## tetragonal La12In3Ga in P4/mmm, #123
DFT (r2SCAN) results
density of states at the Fermi level: 1.31 per eV per atom

## SrAg3Al2 in Cmcm
DFT (r2SCAN) results
density of states at the Fermi level: 0.35 per eV per atom

## tetragonal HfV2Al4 in I4/mmm, #139
DFT (r2SCAN) results
density of states at the Fermi level: 0.25 per eV per atom

## tetragonal SrMg9Pt2 in I41/amd, #141
DFT (r2SCAN) results
density of states at the Fermi level: 0.60 per eV per atom

## Ni9AlGe2 in P4/mmm
DFT (r2SCAN) results
density of states at the Fermi level: 0.58 per eV per atom

## rhombohedral VMnRu4Si2 in R-3m, #166
DFT (r2SCAN) results
density of states at the Fermi level: 0.34 per eV per atom

## rhombohedral Mg2Zn3Al in R-3m, #166
DFT (r2SCAN) results
density of states at the Fermi level: 0.31 per eV per atom

## orthorhombic Ba2Mg5Ga3 in Ibam, #72
DFT (r2SCAN) results
density of states at the Fermi level: 0.61 per eV per atom

## Mg5Pt6Sn in Cmmm
DFT (r2SCAN) results
density of states at the Fermi level: 0.21 per eV per atom

## MgPd2In3 in Cmcm
DFT (r2SCAN) results
density of states at the Fermi level: 0.22 per eV per atom

## rhombohedral Sc4Co2PtZn in R-3m, #166
DFT (r2SCAN) results
density of states at the Fermi level: 0.49 per eV per atom

## Sc2FeSn6 in Cmmm
DFT (r2SCAN) results
density of states at the Fermi level: 0.35 per eV per atom

## rhombohedral V3Fe4Ga in R-3m, #166
DFT (r2SCAN) results
density of states at the Fermi level: 0.85 per eV per atom

## monoclinic IrAu5Zn6 in C2/m, #12
DFT (r2SCAN) results
density of states at the Fermi level: 0.27 per eV per atom

## monoclinic La2FeSi2 in C2/m, #12
DFT (r2SCAN) results
density of states at the Fermi level: 0.52 per eV per atom

## monoclinic Ca2Ir2Zn3 in C2/m, #12
DFT (r2SCAN) results
density of states at the Fermi level: 0.45 per eV per atom

## Ba6PtN in P-31m
r²SCAN+rVV10 results
density of states at the Fermi level: 0.59 per eV per atom

## monoclinic Ca3La2YTe6 in C2/m, #12
r²SCAN+rVV10 results
density of states at the Fermi level: 0.43 per eV per atom

## tetragonal ZrMo2Al4 in I4/mmm, #139
DFT (r2SCAN) results
density of states at the Fermi level: 0.46 per eV per atom

## tetragonal La6MgGa in I4/mmm, #139
DFT (r2SCAN) results
density of states at the Fermi level: 0.82 per eV per atom

## trigonal La3MgIn2 in P-3m1, #164
DFT (r2SCAN) results
density of states at the Fermi level: 0.72 per eV per atom

## tetragonal Mg4RuGa5 in I4mm, #107
DFT (r2SCAN) results
density of states at the Fermi level: 0.17 per eV per atom

## orthorhombic HfAuZn2 in Cmcm, #63
DFT (r2SCAN) results
density of states at the Fermi level: 0.57 per eV per atom

## tetragonal CaRh2In2 in P4/mbm, #127
DFT (r2SCAN) results
density of states at the Fermi level: 0.31 per eV per atom